Task: estimate the r2SCAN, from the optical spectrum result for Hg2PoF5 (space group P4_12_12).
Answer: plasma energy of the free electrons 3.25 eV

Task: estimate the DFT (r2SCAN) result for YSiBr5 (space group P2_1/m).
Answer: formation energy -1.49 eV per atom

Task: estimate the r2SCAN+D4 result for the (11-20) surface of HfSeS (space group P3m1).
Answer: surface energy 0.92 J/m²

Q: What does DFT (r2SCAN) give for Tm6C2O2N (space group P-3m1) (spin-orbit: if heavy)?
A: The phonon-limited resistivity at 300 K along the best direction in r2SCAN, with any correction for spin-orbit coupling is 22.12 μΩ cm, the ratio of the highest to the lowest resistivity by direction in r2SCAN, with any correction for spin-orbit coupling is 5.96, the phonon-limited resistivity at 77 K by Ziman's formula in r2SCAN, with any correction for spin-orbit coupling is 3.30 μΩ cm, the rise of the phonon-limited resistivity with temperature at 300 K in r2SCAN, with any correction for spin-orbit coupling is 0.424 % per K, the Drude lifetime of the electrons at 300 K in r2SCAN, with any correction for spin-orbit coupling is 15.4 fs and the plasma energy in r2SCAN is 3.23 eV.